DFT results

crystal & space group & case & method & result & lab value \\
\hline
RaIn2Sb2 & P-6m2 & - & r2SCAN+rVV10 & ρ 6.38 g/cm^3; E$_{hull}$ (compound itself excluded from the hull) 31 meV atom⁻¹; E$_{coh}$ 3.10 eV atom⁻¹; Fermi-level density of states 0.01 per eV per atom & - \\
Li$_{3}$Cu$_{2}$Al & P$\bar{3}$m1, #164 & - & DFT (r2SCAN) & heat of formation -0.12 eV atom⁻¹ & - \\
Mg$_{3}$MoN$_{4}$ & Pmn2$_{1}$, #31 & - & r2SCAN with independent particles and HSE06's gap, at long wavelengths & zero-frequency birefringence at the independent-particle level 0.028; independent-particle refractive index in the long-wavelength limit 2.28 & - \\
MoBe4C3 & R-3m & - & DFT (r2SCAN) & ρ 4.62 g/cm^3; E$_{hull}$ (compound itself excluded from the hull) 2 meV atom⁻¹; E$_{coh}$ 5.71 eV atom⁻¹ & - \\
LaPdH$_{3}$ & Pm$\bar{3}$m, #221 & - & PBEsol with the coupling to phonons & Sommerfeld constant γ 4.98 mJ/(mol K²) & - \\
La$_{2}$BeN$_{2}$ & I4/mmm, #139 & - & r2SCAN+rVV10 & ρ 6.43 g/cm^3; E$_{coh}$ 5.65 eV atom⁻¹; Fermi-level density of states 0.428 per eV per atom & - \\
Na$_{2}$Li$_{4}$Br$_{3}$Cl$_{3}$ & P3m1, #156 & - & DFT (r2SCAN) & low-frequency dielectric constant 5.1 & - \\
HgWO$_{4}$ & I4$_{1}$/amd, #141 & - & a calculation of effective masses (r2SCAN on HSE06's structure, without spin-orbit coupling) & smallest principal effective mass of holes 1.86 m_e; hole effective mass in the heaviest direction 1.94 m_e; splitting between the top two valence bands at the VBM 0.18 eV; smallest splitting between the lowest and next conduction bands near the conduction band minimum 0.73 eV; smallest energy separation to the next band among states near the valence band maximum 0.07 eV & - \\
rhombohedral CsGeCl$_{3}$ & R3m, #160 & - & r2SCAN+rVV10, for one domain at 0 K & magnitude of the longitudinal piezoelectric coefficient d$_{33}$ along c 13.4 pC/N & - \\
K$_{2}$SiP$_{2}$ & Ibam, #72 & temperature: 300 & Boltzmann equation in PET-MAD, on a structure that the potential relaxed and DFT didn't & off-diagonal share of the lattice thermal conductivity at 300 K in an MLIP-based BTE calculation 6 %; τ$_{4ph}$⁻¹/τ$_{tot}$⁻¹ for heat-carrying phonons at T = 300 K (machine-learned potential, Boltzmann equation) 11 %; cutoff MFP giving half of the total lattice thermal conductivity at 300 K by the BTE with a machine-learned force field 8.6 nm & - \\
CaAu & Pm$\bar{3}$m, #221 & - & r2SCAN, from the Fermi surface & ⟨ħω_p⟩ 7.09 eV & - \\
BaPd$_{3}$Pt$_{2}$ & P6/mmm, #191 & - & DFT (PBEsol) & magnetic moment per atom 0.00 μ_B/atom & - \\
BaCN2 & Pnnm & - & r2SCAN+rVV10 & heat of formation -0.97 eV atom⁻¹ & BaCN2 (phase not stated): formation enthalpy = -63.6 kcal/mol (298 K) \\
Ag$_{2}$AlBS$_{4}$ & I$\bar{4}$2m, #121 & - & hybrid DFT (HSE06) & computed energy gap 2.55 eV & - \\
LaYIrI & P$\bar{3}$m1, #164 & - & r2SCAN+rVV10 & heat of formation -1.15 eV atom⁻¹ & - \\
CaCo$_{2}$PtO$_{6}$ & C2, #5 & - & DFT (r2SCAN) & computed smallest direct gap 1.98 eV & - \\